DFT (r2SCAN) gives Au3BiLiPb3 (P63mc) a magnetic moment of 0.00 μB per atom.

r2SCAN+U gives CaCuMn2O6 (Cmmm) a magnetic moment of 0.50 μB per atom.

DFT (r2SCAN) gives IrPZr (P-62m) a magnetic moment of 0.03 μB per atom.

DFT (r2SCAN) gives CaFeF5 (C2/c) a magnetic moment of 0.00 μB per atom.

r2SCAN+rVV10 gives CsCl-type AsLa a magnetic moment of 0.00 μB per atom.

DFT (r2SCAN) gives Co2KO4 (P21/m) a magnetic moment of 0.14 μB per atom.

r2SCAN+U gives LiFe3O4 (C2/m) a magnetic moment of 0.00 μB per atom.

r2SCAN+rVV10 predicts that GaO6TlZn3 (R3m) has a magnetic moment of 0.00 μB per atom.

r2SCAN+rVV10 predicts that Mn7S10Sb2 (C2) has a magnetic moment of 0.00 μB per atom.

r2SCAN+rVV10 gives Br4Ta (C2/m) a magnetic moment of 0.00 μB per atom.

r2SCAN+rVV10 gives AgCs2F6Ga (R-3m) a magnetic moment of 0.00 μB per atom.

r2SCAN+rVV10 predicts that I4InNa (P21/c) has a magnetic moment of 0.00 μB per atom.

rev-vdW-DF2 predicts that NaCl-type IRb has a magnetic moment of 0.00 μB per atom.

DFT (r2SCAN) gives Cl6Rb2Sb (C2/m) a magnetic moment of 0.00 μB per atom.

r2SCAN+U gives Fe3O5Ti (P1) a magnetic moment of 0.89 μB per atom.

r2SCAN+U predicts that Cl2Mn (P-3m1) has a magnetic moment of 0.83 μB per atom.

r2SCAN+rVV10 predicts that KTe6Zr3 (R-3) has a magnetic moment of 0.00 μB per atom.

r2SCAN+rVV10 predicts that Br2In (I41/a) has a magnetic moment of 0.00 μB per atom.

r2SCAN+rVV10 predicts that BiBr3Rb4 (I41/acd) has a magnetic moment of 0.00 μB per atom.

DFT (r2SCAN) predicts that C4Mo5Si (P-6m2) has a magnetic moment of 0.00 μB per atom.

DFT (r2SCAN) predicts that KLaO6Tc2 (P4/mmm) has a magnetic moment of 0.00 μB per atom.

r2SCAN+rVV10 predicts that AgEuGdS3 (C2/m) (remark: the magnetic order is undecided) has a magnetic moment of 2.33 μB per atom.

r2SCANh predicts that spinel MnO2 has a magnetic moment of 0.00 μB per atom.

r2SCAN+rVV10 gives NaAl(CO3)(OH)2 (Imma) a magnetic moment of 0.00 μB per atom.

r2SCAN+rVV10 gives Na4TlI3Br2 (C2/m) a magnetic moment of 0.00 μB per atom.

DFT (r2SCAN) gives GaYb (I4/mmm) a magnetic moment of 0.00 μB per atom.

r2SCAN+rVV10 predicts that CrF6K2 (I4/mmm) (remark: the magnetic order is undecided) has a magnetic moment of 0.00 μB per atom.

DFT (r2SCAN) predicts that Al2LiNa2P3 (C2221) has a magnetic moment of 0.00 μB per atom.

r2SCAN+rVV10 gives Pb2GeTe3 (P3m1) a magnetic moment of 0.00 μB per atom.

r2SCAN+rVV10 gives KInS2 (I-42d) a magnetic moment of 0.00 μB per atom.

DFT (r2SCAN) gives Ce2Ir2In (P4/mbm) a magnetic moment of 0.00 μB per atom.

r2SCAN+U predicts that FeO4Zn2 (C2/c) has a magnetic moment of 0.00 μB per atom.